Calculations on Sr2CeNpS6 [P21/c] with r2SCAN+rVV10 yield an average Bader volume of Sr of 19.3 Å³, an average Bader volume of Ce of 18.2 Å³, an average Bader volume of Np of 18.8 Å³ and an average Bader volume of S of 31.1 Å³.

Calculations on CeIr₃Si₂ [P6/mmm] with r²SCAN yield a Si-site Vzz of -3.09 ×10²¹ V/m² and an EFG asymmetry (Si) of 0.00.

With r2SCAN+U, we obtain for YbUSi₂O₇ [C2] a size of the spin moment per ytterbium atom with spin-orbit interaction included of 0.33 Bohr magnetons, a size of the spin moment per uranium atom with spin-orbit interaction included of 1.92 Bohr magnetons and a net μ_spin (SOC) of 1.99 μB per formula unit.

Calculations on Ta₅Ru₆Sb [Immm] with r²SCAN yield a reflectance at a wavelength of 450 nm of 55 %, a reflectance at a wavelength of 550 nm of 56 %, a reflectance at a wavelength of 633 nm of 54 % and a reflectance at a wavelength of 650 nm of 54 %.